gaseous MoO2F, name: fluorodioxomolybdenum by ωB97M-V without VV10//ωB97X-D3(BJ) (remark: not checked against measurements) -> mean static electronic polarizability ⟨α⟩ 6.35 Å^3
gaseous V(OH)2, name: dihydroxovanadium by ωB97M-V without VV10//ωB97X-D3(BJ) (remark: not checked against measurements) -> mean static electronic polarizability ⟨α⟩ 6.67 Å^3
gaseous Al(iPr)3, name: triisopropylaluminium by ωB97M-V without VV10//ωB97X-D3(BJ) (remark: not checked against measurements) -> mean static electronic polarizability ⟨α⟩ 20.7 Å^3
gaseous SnMe(SiH3), name: methyl(silyl)tin by ωB97M-V without VV10//ωB97X-D3(BJ) (remark: not checked against measurements) -> mean static electronic polarizability ⟨α⟩ 14.2 Å^3
gaseous GeH(NH2), name: amidohydridogermanium by ωB97M-V without VV10//ωB97X-D3(BJ) (remark: not checked against measurements) -> mean static electronic polarizability ⟨α⟩ 6.77 Å^3
gaseous TaEtCl, name: chloro(ethyl)tantalum by ωB97M-V without VV10//ωB97X-D3(BJ) (remark: not checked against measurements; a ground state's spin is unsure) -> mean static electronic polarizability ⟨α⟩ 14.8 Å^3
gaseous CH2BrI, name: bromoiodomethane by ωB97M-V without VV10//ωB97X-D3(BJ) (remark: not checked against measurements) -> mean static electronic polarizability ⟨α⟩ 10.5 Å^3
gaseous IrOBr2, name: dibromooxoiridium by ωB97M-V without VV10//ωB97X-D3(BJ) (remark: not checked against measurements) -> mean static electronic polarizability ⟨α⟩ 12.8 Å^3
gaseous Hf(NCO)2, name: bis(isocyanato)hafnium by ωB97M-V without VV10//ωB97X-D3(BJ) (remark: not checked against measurements) -> mean static electronic polarizability ⟨α⟩ 16.7 Å^3
gaseous IrCl3(NH2), name: amidotrichloroiridium by ωB97M-V without VV10//ωB97X-D3(BJ) (remark: not checked against measurements) -> mean static electronic polarizability ⟨α⟩ 15.5 Å^3
gaseous GeCl3(OPh), name: trichloro(phenoxy)germane by ωB97M-V without VV10//ωB97X-D3(BJ) (remark: not checked against measurements) -> mean static electronic polarizability ⟨α⟩ 21.0 Å^3
gaseous CaH, name: calcium monohydride by ωB97M-V without VV10//ωB97X-D3(BJ) (remark: not checked against measurements) -> mean static electronic polarizability ⟨α⟩ 18.7 Å^3
gaseous WF5(NHMe), name: pentafluoro(methylamido)tungsten by ωB97M-V without VV10//ωB97X-D3(BJ) (remark: not checked against measurements) -> mean static electronic polarizability ⟨α⟩ 10.5 Å^3
gaseous SiMe2(NMe2), name: (dimethylamido)dimethylsilicon by ωB97M-V without VV10//ωB97X-D3(BJ) (remark: not checked against measurements) -> mean static electronic polarizability ⟨α⟩ 14.5 Å^3
gaseous Si(CF3)F, name: fluoro(trifluoromethyl)silicon by ωB97M-V without VV10//ωB97X-D3(BJ) (remark: not checked against measurements) -> mean static electronic polarizability ⟨α⟩ 6.65 Å^3
gaseous Mo(OH), name: hydroxomolybdenum by ωB97M-V without VV10//ωB97X-D3(BJ) (remark: not checked against measurements) -> mean static electronic polarizability ⟨α⟩ 10.0 Å^3